Relaxed structures from a DFT study of the ligand transfer F* + WCl6 → Cl* + WFCl5, which hands Cl to a top Si atom (originally bonded to 3 O and 1 F) on α-cristobalite SiO2(101) with 4.9 F per nm²

They can include metastable forms and reference structures, such as a clean host or a free molecule. Learned potentials proposed many of the starting structures, and made any amorphous part.

A slab (Cl6F8H8O56Si32W), relaxed in r2SCAN+rVV10 with the first 40 atoms held:
111
Lattice="12.8567 0 0 -2.0524 12.6918 0 0 0 25" pbc="T T F"
H 7.08 2.814 6
H 3.353 5.987 6
H -0.375 9.16 6
H 8.755 12.333 6
H 1.73 0.184 6.474
H 10.859 3.357 6.474
H 7.132 6.53 6.474
H 3.405 9.703 6.474
O 5.86 1.102 7.332
O 2.133 4.275 7.332
O 11.262 7.448 7.332
O 7.535 10.621 7.332
Si 6.589 2.542 7.355
Si 2.862 5.715 7.355
Si -0.866 8.888 7.355
Si 8.264 12.061 7.355
Si 2.254 0.295 7.843
O 9.267 0.518 7.774
Si 11.383 3.467 7.843
O 5.539 3.691 7.774
Si 7.656 6.64 7.843
O 1.812 6.864 7.774
Si 3.929 9.813 7.843
O 10.941 10.037 7.774
O 0 2.816 7.898
O 9.129 5.989 7.898
O 5.402 9.162 7.898
O 1.675 12.335 7.898
Si 5.232 0.017 8.345
O 2.383 1.84 8.29
Si 1.505 3.19 8.345
O 11.512 5.013 8.29
Si 10.634 6.363 8.345
O 7.785 8.186 8.29
Si 6.907 9.536 8.345
O 4.058 11.358 8.29
O 7.806 2.577 8.414
O 4.078 5.75 8.414
O 0.351 8.923 8.414
O 9.481 12.096 8.414
Si 9.103 1.719 8.845
Si 5.378 4.894 8.843
Si 1.649 8.064 8.846
Si 10.778 11.237 8.845
O 10.407 2.673 8.866
O 6.682 5.848 8.865
O 2.953 9.019 8.866
O -0.774 12.192 8.866
O 5.259 0.644 9.834
O 1.533 3.812 9.837
O 10.665 6.989 9.835
O 6.935 10.164 9.835
O 8.898 1.123 10.329
O 5.185 4.307 10.329
O 1.444 7.47 10.332
O 10.575 10.641 10.329
Si 4.697 0.345 11.317
O 0.223 2.091 11.302
Si 0.972 3.524 11.322
O 9.38 5.262 11.311
Si 10.114 6.701 11.324
O 5.654 8.422 11.294
Si 6.379 9.867 11.32
O 1.919 11.592 11.291
O 3.63 1.478 11.737
O -0.071 4.68 11.737
O 9.063 7.851 11.742
O 5.327 11.015 11.743
Si 9.502 1.264 11.823
Si 5.782 4.438 11.825
Si 2.054 7.61 11.823
Si -1.675 10.788 11.822
O 10.971 0.6 11.892
O 7.258 3.793 11.901
O 3.526 6.955 11.883
O -0.205 10.127 11.891
O 9.65 2.814 12.25
O -1.535 12.34 12.243
Si 12.479 0.982 12.303
Si 8.77 4.157 12.313
O 5.909 5.985 12.279
Si 5.031 7.332 12.307
O 2.192 9.16 12.254
Si 1.305 10.499 12.302
O 5.907 0.381 12.384
O 2.18 3.546 12.391
O 11.327 6.741 12.386
O 7.59 9.905 12.385
O 8.513 0.485 12.826
Si 3.486 2.694 12.792
O 4.796 3.619 12.788
Si -0.228 5.887 12.799
O 1.077 6.825 12.832
Si 8.899 9.062 12.797
O 10.198 10.009 12.829
Si 5.163 12.229 12.797
F 5.065 7.962 13.747
F 12.519 1.561 13.764
F 8.829 4.739 13.773
F 1.347 11.092 13.757
F 3.295 2.116 14.235
F -0.435 5.303 14.238
F 8.696 8.481 14.238
F 4.961 11.651 14.238
Cl 3.826 5.339 15.282
Cl 6.309 3.196 15.53
Cl 6.839 6.346 15.903
W 5.425 4.839 16.873
Cl 3.991 3.299 17.768
Cl 4.561 6.476 18.216
Cl 6.978 4.363 18.48

A slab (Cl6F8H8O56Si32W), relaxed in r2SCAN+rVV10 with the first 40 atoms held:
111
Lattice="12.8567 0 0 -2.0524 12.6918 0 0 0 25" pbc="T T F"
H 7.08 2.814 6
H 3.353 5.987 6
H -0.375 9.16 6
H 8.755 12.333 6
H 1.73 0.184 6.474
H 10.859 3.357 6.474
H 7.132 6.53 6.474
H 3.405 9.703 6.474
O 5.86 1.102 7.332
O 2.133 4.275 7.332
O 11.262 7.448 7.332
O 7.535 10.621 7.332
Si 6.589 2.542 7.355
Si 2.862 5.715 7.355
Si -0.866 8.888 7.355
Si 8.264 12.061 7.355
Si 2.254 0.295 7.843
O 9.267 0.518 7.774
Si 11.383 3.467 7.843
O 5.539 3.691 7.774
Si 7.656 6.64 7.843
O 1.812 6.864 7.774
Si 3.929 9.813 7.843
O 10.941 10.037 7.774
O 0 2.816 7.898
O 9.129 5.989 7.898
O 5.402 9.162 7.898
O 1.675 12.335 7.898
Si 5.232 0.017 8.345
O 2.383 1.84 8.29
Si 1.505 3.19 8.345
O 11.512 5.013 8.29
Si 10.634 6.363 8.345
O 7.785 8.186 8.29
Si 6.907 9.536 8.345
O 4.058 11.358 8.29
O 7.806 2.577 8.414
O 4.078 5.75 8.414
O 0.351 8.923 8.414
O 9.481 12.096 8.414
Si 9.104 1.719 8.846
Si 5.377 4.893 8.843
Si 1.649 8.064 8.846
Si 10.779 11.237 8.845
O 10.408 2.673 8.865
O 6.68 5.848 8.865
O 2.953 9.019 8.866
O -0.774 12.192 8.866
O 5.26 0.645 9.834
O 1.534 3.815 9.835
O 10.669 6.998 9.831
O 6.932 10.159 9.836
O 8.901 1.128 10.332
O 5.179 4.3 10.328
O 1.447 7.469 10.331
O 10.576 10.642 10.33
Si 4.703 0.361 11.321
O 0.233 2.1 11.313
Si 0.976 3.535 11.323
O 9.373 5.27 11.286
Si 10.109 6.709 11.315
O 5.634 8.449 11.326
Si 6.378 9.883 11.327
O 1.915 11.615 11.309
O 3.649 1.51 11.733
O -0.068 4.693 11.734
O 9.059 7.861 11.731
O 5.337 11.042 11.74
Si 9.507 1.277 11.825
Si 5.785 4.447 11.819
Si 2.053 7.617 11.823
Si -1.673 10.79 11.821
O 10.977 0.614 11.894
O 7.258 3.795 11.887
O 3.523 6.955 11.895
O -0.202 10.132 11.89
O 9.654 2.83 12.245
O 5.924 5.998 12.248
O 2.198 9.17 12.243
O -1.532 12.343 12.241
Si 12.486 0.987 12.309
Si 8.768 4.17 12.297
Si 5.029 7.332 12.317
Si 1.307 10.506 12.306
O 5.915 0.401 12.385
O 2.186 3.567 12.39
O 11.316 6.743 12.384
O 7.595 9.917 12.386
O 8.523 0.5 12.833
Si 3.495 2.72 12.792
O 4.794 3.661 12.809
Si -0.233 5.898 12.796
O 1.066 6.844 12.832
Si 8.899 9.066 12.794
O 10.201 10.01 12.83
Si 5.169 12.25 12.801
F 8.83 4.777 13.746
F 12.528 1.558 13.773
F 5.063 7.9 13.783
F 1.346 11.081 13.769
F 3.299 2.137 14.233
F -0.439 5.311 14.233
F 8.695 8.477 14.231
F 4.963 11.663 14.238
Cl 6.861 2.509 15.126
Cl 4.821 4.962 15.789
Cl 7.888 5.111 16.774
W 6.19 3.608 17.045
Cl 4.488 2.102 17.279
Cl 7.571 2.262 18.276
Cl 5.513 4.679 18.948

A slab (Cl6F8H8O56Si32W), relaxed in r2SCAN+rVV10 with the first 40 atoms held:
111
Lattice="12.8567 0 0 -2.0524 12.6918 0 0 0 25" pbc="T T F"
H 7.08 2.814 6
H 3.353 5.987 6
H -0.375 9.16 6
H 8.755 12.333 6
H 1.73 0.184 6.474
H 10.859 3.357 6.474
H 7.132 6.53 6.474
H 3.405 9.703 6.474
O 5.86 1.102 7.332
O 2.133 4.275 7.332
O 11.262 7.448 7.332
O 7.535 10.621 7.332
Si 6.589 2.542 7.355
Si 2.862 5.715 7.355
Si -0.866 8.888 7.355
Si 8.264 12.061 7.355
Si 2.254 0.295 7.843
O 9.267 0.518 7.774
Si 11.383 3.467 7.843
O 5.539 3.691 7.774
Si 7.656 6.64 7.843
O 1.812 6.864 7.774
Si 3.929 9.813 7.843
O 10.941 10.037 7.774
O 0 2.816 7.898
O 9.129 5.989 7.898
O 5.402 9.162 7.898
O 1.675 12.335 7.898
Si 5.232 0.017 8.345
O 2.383 1.84 8.29
Si 1.505 3.19 8.345
O 11.512 5.013 8.29
Si 10.634 6.363 8.345
O 7.785 8.186 8.29
Si 6.907 9.536 8.345
O 4.058 11.358 8.29
O 7.806 2.577 8.414
O 4.078 5.75 8.414
O 0.351 8.923 8.414
O 9.481 12.096 8.414
Si 9.103 1.719 8.844
Si 5.376 4.892 8.845
Si 1.649 8.064 8.844
Si 10.78 11.237 8.847
O 10.407 2.673 8.866
O 6.68 5.847 8.865
O 2.952 9.019 8.866
O -0.774 12.194 8.865
O 5.261 0.648 9.834
O 1.537 3.826 9.83
O 10.665 6.991 9.834
O 6.938 10.165 9.833
O 8.894 1.125 10.328
O 5.176 4.298 10.331
O 1.444 7.458 10.323
O 10.59 10.648 10.337
Si 4.706 0.373 11.324
O 0.236 2.115 11.301
Si 0.979 3.55 11.317
O 9.365 5.291 11.328
Si 10.112 6.724 11.325
O 5.639 8.456 11.317
Si 6.382 9.891 11.323
O 1.908 11.631 11.31
O 3.663 1.53 11.742
O -0.066 4.706 11.73
O 9.075 7.889 11.732
O 5.338 11.05 11.729
Si 9.508 1.28 11.816
Si 5.786 4.452 11.821
Si 2.061 7.615 11.81
Si -1.667 10.809 11.832
O 10.979 0.618 11.872
O 7.256 3.79 11.89
O 3.531 6.953 11.878
O -0.198 10.147 11.919
O 9.658 2.834 12.23
O 5.934 6.006 12.235
O 2.211 9.172 12.204
O -1.527 12.366 12.24
Si 12.482 1.005 12.295
Si 8.763 4.167 12.311
Si 5.035 7.336 12.304
Si 1.323 10.507 12.303
O 5.919 0.406 12.388
O 2.192 3.586 12.379
O 11.328 6.761 12.386
O 7.593 9.931 12.387
O 8.527 0.509 12.831
Si 3.497 2.741 12.797
O 4.799 3.683 12.833
Si -0.225 5.91 12.795
O 1.079 6.851 12.83
Si 8.904 9.09 12.799
O 10.197 10.043 12.84
Si 5.176 12.253 12.795
F 12.499 1.595 13.752
F 8.799 4.724 13.78
F 5.061 7.903 13.77
F 1.412 11.054 13.773
F 3.281 2.167 14.239
F -0.43 5.321 14.231
F 8.698 8.496 14.233
F 4.977 11.662 14.232
Cl -0.651 12.471 15.678
Cl 4.616 0.001 16.234
Cl 0.94 10.017 17.042
W 0.717 12.253 17.506
Cl 2.539 1.8 17.925
Cl -1.119 11.81 18.807
Cl 2.047 12.015 19.355
